Simulation summary

Ba₂C in P4/mmm was studied in r2SCAN meta-GGA, where its imaginary part of the dielectric constant due to interband transitions at 0.5 eV equals 24, its imaginary part of the dielectric constant due to interband transitions at 0.75 eV equals 18, its imaginary part of the dielectric constant due to interband transitions at 1 eV equals 16, its imaginary part of the dielectric constant due to interband transitions at 1.25 eV equals 13, its imaginary part of the dielectric constant due to interband transitions at 1.5 eV equals 8.7 and its imaginary part of the dielectric constant due to interband transitions at 2 eV equals 4.8.
Within r2SCAN meta-GGA, Sr3Ni2In3 in C2/m is found to have an imaginary part of the dielectric constant due to interband transitions at 3 eV of 7.0 and an imaginary part of the dielectric constant due to interband transitions at 5 eV of 3.6.
P₇Ru₁₂Sr₂ in P6̄ was studied in r2SCAN meta-GGA, where its imaginary part of the dielectric constant due to interband transitions at 0.5 eV equals 67, its imaginary part of the dielectric constant due to interband transitions at 0.75 eV equals 43, its imaginary part of the dielectric constant due to interband transitions at 1 eV equals 30, its imaginary part of the dielectric constant due to interband transitions at 1.25 eV equals 31, its imaginary part of the dielectric constant due to interband transitions at 1.5 eV equals 31 and its imaginary part of the dielectric constant due to interband transitions at 2 eV equals 23.
Within r2SCAN meta-GGA, Al₂Ga₅Mg₂ in P1̄ is found to have an imaginary part of the dielectric constant due to interband transitions at 3 eV of 13 and an imaginary part of the dielectric constant due to interband transitions at 5 eV of 2.2.
Within r2SCAN meta-GGA, Au₂GePd₃ in Cmmm is found to have an imaginary part of the dielectric constant due to interband transitions at 0.5 eV of 69, an imaginary part of the dielectric constant due to interband transitions at 0.75 eV of 43, an imaginary part of the dielectric constant due to interband transitions at 1 eV of 38, an imaginary part of the dielectric constant due to interband transitions at 1.25 eV of 25, an imaginary part of the dielectric constant due to interband transitions at 1.5 eV of 19 and an imaginary part of the dielectric constant due to interband transitions at 2 eV of 15.
Within r2SCAN meta-GGA, Sr7Pd2Ag2 in Imm2 is found to have an imaginary part of the dielectric constant due to interband transitions at 0.5 eV of 45, an imaginary part of the dielectric constant due to interband transitions at 0.75 eV of 36, an imaginary part of the dielectric constant due to interband transitions at 1 eV of 33, an imaginary part of the dielectric constant due to interband transitions at 1.25 eV of 27, an imaginary part of the dielectric constant due to interband transitions at 1.5 eV of 17 and an imaginary part of the dielectric constant due to interband transitions at 2 eV of 7.4.
C₂LaMn₂ in I4/mmm was studied in r2SCAN meta-GGA, where its imaginary part of the dielectric constant due to interband transitions at 3 eV equals 9.9 and its imaginary part of the dielectric constant due to interband transitions at 5 eV equals 11.
Ba5Pt2In in Immm was studied in r2SCAN meta-GGA, where its imaginary part of the dielectric constant due to interband transitions at 0.5 eV equals 48, its imaginary part of the dielectric constant due to interband transitions at 0.75 eV equals 32, its imaginary part of the dielectric constant due to interband transitions at 1 eV equals 26, its imaginary part of the dielectric constant due to interband transitions at 1.25 eV equals 21, its imaginary part of the dielectric constant due to interband transitions at 1.5 eV equals 12 and its imaginary part of the dielectric constant due to interband transitions at 2 eV equals 6.6.
AgBaMg₂Pt in I4mm was studied in r2SCAN meta-GGA, where its imaginary part of the dielectric constant due to interband transitions at 3 eV equals 5.7 and its imaginary part of the dielectric constant due to interband transitions at 5 eV equals 2.8.
Cu₅Pd₂Pt in I4/mmm was studied in r2SCAN meta-GGA, where its imaginary part of the dielectric constant due to interband transitions at 3 eV equals 10 and its imaginary part of the dielectric constant due to interband transitions at 5 eV equals 5.2.
Within r2SCAN meta-GGA, La3YAl8 in R3m is found to have an imaginary part of the dielectric constant due to interband transitions at 3 eV of 16 and an imaginary part of the dielectric constant due to interband transitions at 5 eV of 7.2.
Ba₂Ga₄GeIn₃ in P4̄m2 was studied in r2SCAN meta-GGA, where its imaginary part of the dielectric constant due to interband transitions at 0.5 eV equals 43, its imaginary part of the dielectric constant due to interband transitions at 0.75 eV equals 31, its imaginary part of the dielectric constant due to interband transitions at 1 eV equals 32, its imaginary part of the dielectric constant due to interband transitions at 1.25 eV equals 26, its imaginary part of the dielectric constant due to interband transitions at 1.5 eV equals 27 and its imaginary part of the dielectric constant due to interband transitions at 2 eV equals 23.
Ag₃Ba₂Sb₄Zn in P4̄m2 was studied in r²SCAN+rVV10, where its imaginary part of the dielectric constant due to interband transitions at 3 eV equals 15 and its imaginary part of the dielectric constant due to interband transitions at 5 eV equals 7.0.
Within r2SCAN meta-GGA, Ge₂PtSc₂ in P4/mbm is found to have an imaginary part of the dielectric constant due to interband transitions at 0.5 eV of 42, an imaginary part of the dielectric constant due to interband transitions at 0.75 eV of 21, an imaginary part of the dielectric constant due to interband transitions at 1 eV of 19, an imaginary part of the dielectric constant due to interband transitions at 1.25 eV of 22, an imaginary part of the dielectric constant due to interband transitions at 1.5 eV of 19 and an imaginary part of the dielectric constant due to interband transitions at 2 eV of 15.
Th3P4-type Sb₄U₃ was studied in r²SCAN+rVV10, where its imaginary part of the dielectric constant due to interband transitions at 0.5 eV equals 39, its imaginary part of the dielectric constant due to interband transitions at 0.75 eV equals 29, its imaginary part of the dielectric constant due to interband transitions at 1 eV equals 26, its imaginary part of the dielectric constant due to interband transitions at 1.25 eV equals 21, its imaginary part of the dielectric constant due to interband transitions at 1.5 eV equals 20 and its imaginary part of the dielectric constant due to interband transitions at 2 eV equals 20.
Within r²SCAN+rVV10, As₄La₅Te in Immm is found to have an imaginary part of the dielectric constant due to interband transitions at 3 eV of 8.2 and an imaginary part of the dielectric constant due to interband transitions at 5 eV of 8.4.